Calculated properties

Sc2Pt2Ni2ZnIn (P-4m2) by r²SCAN (remark: doubtful: the cell and its end members may not have kept one structure) -> energy of mixing from ScPtNiZn and ScPtNiIn in the I-4m2 structure 21.39 meV/atom
HfCoGe2 (P4/nmm), biaxial ε_∥ = +4.5%, (110) plane by r²SCAN (remark: without LO-TO splitting) -> highest zone-center phonon frequency 307 cm⁻¹
Rb2AsCl5 (I4mm) by r²SCAN -> volume 31.3 Å³ per atom
LiInO2 (P3m1) by WC (remark: doubtful) -> hole mass (harmonic mean over directions) 1.210 m_e